Calculated properties

Cd2Zn4Se4STe in P1 by PBEsol → bulk modulus 59 GPa
BaSrSc2Se6 in Cm by MACE-MPA-0+D3(BJ) (machine-learned potential) → bulk modulus 37 GPa
Cs2NaLiS2 in P-4m2 by PBEsol → bulk modulus 24 GPa
Mg2CdZnO4 in I-42m by MACE-MPA-0+D3(BJ) (machine-learned potential) → bulk modulus 112 GPa